Computed values

Within r²SCAN, a Ga atom (with a share of the trapped electrons; neighbours O at 1.93, 2.02, 2.04 and 2.09 Å; nearest metal In at 2.76 Å; 3.01 Å from the defect) at interstitial H (charge -1; as a hydroxyl; nearest metals Zn at 2.3 Å, Zn at 2.5 Å, In at 2.6 Å, In at 2.6 Å and Ga at 3.0 Å) in amorphous InGaZnO4 generated with a cooling rate of 3 K/ps (remark: such values missed their lab check; a learned potential made the glass; it may ionize in a larger cell; metals trap two of the electrons, and in HSE06 such forms are almost never as stable as charge +1) is found to have a C_Q (e²qQ/h) of ⁷¹Ga of -14.0 MHz and an electric-field-gradient (EFG) asymmetry η of 0.72.